Compound  Symmetry  Theory  Result
moganite (SiO2)  C2/c  PBEsol  mean distance from Si to its 4 nearest neighbours 1.622 Å
monoclinic ordered Si0.25Ge0.75S  Cm, monoclinic  r2SCAN+D3(BJ)  mean distance from Si to its 4 nearest neighbours 2.278 Å; mean distance from Ge to its 4 nearest neighbours 2.346 Å
monoclinic ordered CaAlSi0.5Ge0.5O4F  C2, monoclinic  HSE06  mean distance from Si to its 4 nearest neighbours 1.642 Å; mean distance from Ge to its 4 nearest neighbours 1.744 Å
Cd4SiGeSe8  Amm2  r2SCAN  mean distance from Si to its 4 nearest neighbours 2.283 Å